First-principles data

r2SCAN on HSE06 geometries gives the (N_O + Hᵢ) complex in alpha-Al₂O₃ (charge +1, spin 1/2, about C1 symmetry, nucleus: O with 4 Al at 1.87 to 1.99 Å, 2.55 Å from the atom with the most spin) a quadrupole coupling eQVzz/h of ¹⁷O of 2.61 MHz and a net spin on the atom (in its Voronoi cell) of 0.086 electrons.
DD-PBE0 on HSE06 geometries gives the point defect Cᵢ in α-quartz O₂Si (charge -1, spin 1/2, about C1 symmetry, nucleus: O with 1 C at 1.33 Å and 1 Si at 1.84 Å, part of the defect, 1.33 Å from the atom with the most spin) (remark: the sign means little, as η is near 1) a quadrupole coupling eQVzz/h of ¹⁷O of -9.65 MHz.
r2SCAN on HSE06 geometries predicts that the point defect Moᵢ in monoclinic HfO₂ (P2₁/c) (charge +3, spin 1/2, about C1 symmetry, nucleus: O with 1 Mo at 2.04 Å and 3 Hf at 2.17 to 2.18 Å, 2.04 Å from the atom with the most spin) has a quadrupole coupling eQVzz/h of ¹⁷O of 3.04 MHz and a net spin on the atom (in its Voronoi cell) of 0.056 electrons.